First-principles data

Compound & Space group & System & Method & Remark & Result \\
\hline
SnGeTe$_{2}$ & Pmc2$_{1}$, orthorhombic & two-dimensional structure, 1L nanosheet & r²SCAN+rVV10 & doubtful & ionization energy 4.18 eV \\
BeHgS$_{2}$ & R3m, rhombohedral & (11$\bar{2}$0) surface, 9.3 Å thick film & DFT (r2SCAN) & - & conduction band minimum below the vacuum level 4.15 eV \\
Ba2CaPd3Bi4 & P-4m2 & neutral Pd-on-Bi antisite (site 2 of 3), 30-atom cell & DFT-PBEsol & - & D(E) averaged from about 0.4 eV below to about 0.4 eV above E$_{F}$ 0.509 states/eV per atom \\
HfZr4Zn3 & P4/mmm & W substituting for Zr (next to 4 Hf, 4 Zn and 4 Zr), 1 in 16 & DFT-PBEsol & - & D(E) averaged from about 0.4 eV below to about 0.4 eV above E$_{F}$ 0.824 states/eV per atom \\
CdAt$_{2}$ & C2/m, monoclinic & - & v2-sregTM & - & conduction-band effective mass 0.14 m_e \\
RuCo5Al6 & Cmmm & Ni substituting for Co (site 3 of 3), 20% Ni & r²SCAN+rVV10 & - & D(E) averaged from about 0.4 eV below to about 0.4 eV above E$_{F}$ 0.382 states/eV per atom \\
Hf5Cu3 & P4/mmm & neutral Cu-on-Hf antisite (8-fold site), 32-atom cell & DFT (r2SCAN) & - & mean outward relaxation of the nearest neighbours around the defect -0.138 Å; largest displacement of a host atom 0.138 Å \\
Cd$_{3}$ZnS$_{3}$Te & R3m, rhombohedral & - & DFT-PBEsol & - & E$_{form}$ -0.55 eV/atom \\